First-principles data

single H substituting for one O in amorphous In–Si oxide of composition In:Si = 14:1, defect charge -1, H bridging two In at 1.77 and 1.98 Å, H to nearest O 2.53 Å
functional: DFT (r2SCAN)
remark: a learned potential made the glass; this method's wavenumbers just missed their lab check
ω_max of H (harmonic): 1675 1/cm
q_Bader(H): -0.41 e

H interstitial in amorphous In-Ge-O (In:Ge = 5:1), defect charge -1, H bridging two In at 1.92 and 2.03 Å, H to nearest O 2.57 Å
functional: DFT (r2SCAN)
remark: a learned potential made the glass; this method's wavenumbers just missed their lab check
ω_max of H (harmonic): 1216 1/cm
q_Bader(H): -0.44 e

V_OH defect (one H inside an O vacancy) in a-In-Al-Zn-O with In:Al:Zn = 3:1:2, charge state +1, H bonded to Zn (1.78 Å) and In (1.82 Å), closest O 2.60 Å away from H
functional: DFT (r2SCAN)
remark: a learned potential made the glass; this method's wavenumbers just missed their lab check
ω_max of H (harmonic): 1629 1/cm
q_Bader(H): -0.44 e

single H substituting for one O in amorphous In–Hf oxide of composition In:Hf = 5:1, charge +1, with H bonded to In at 1.95 Å, Hf at 2.23 Å, In at 2.29 Å, and 2.35 Å from the nearest O
functional: DFT (r2SCAN)
remark: a learned potential made the glass; this method's wavenumbers just missed their lab check
ω_max of H (harmonic): 1237 1/cm
q_Bader(H): -0.55 e

single H substituting for one O in amorphous Ga–Sn oxide of composition Ga:Sn = 1:1, H sitting 1.52 Å from the Ga it is bonded to, first O neighbour of H at 2.46 Å, defect in the -1 charge state
functional: DFT (r2SCAN)
remark: a learned potential made the glass; this method's wavenumbers just missed their lab check
ω_max of H (harmonic): 2085 1/cm
q_Bader(H): -0.41 e

single H substituting for one O in amorphous In–Sn oxide of composition In:Sn = 1:1, charge state -1, H bonded to Sn (1.73 Å) and In (2.06 Å), closest O 2.23 Å away from H
functional: DFT (r2SCAN)
remark: a learned potential made the glass; this method's wavenumbers just missed their lab check
ω_max of H (harmonic): 1716 1/cm
q_Bader(H): -0.38 e

interstitial H in amorphous In-Mg oxide (In:Mg = 5:1), charge -1, with H bonded to In at 1.86 Å, In at 2.13 Å, and 2.54 Å from the nearest O
functional: DFT (r2SCAN)
remark: a learned potential made the glass; this method's wavenumbers just missed their lab check
ω_max of H (harmonic): 1322 1/cm
q_Bader(H): -0.45 e

H interstitial in amorphous In-Si-Zn-O (In:Si:Zn = 3:1:2), charge state -1, H bonded to In (1.84 Å) and Zn (1.86 Å), closest O 2.44 Å away from H
functional: DFT (r2SCAN)
remark: a learned potential made the glass; this method's wavenumbers just missed their lab check
ω_max of H (harmonic): 1551 1/cm
q_Bader(H): -0.48 e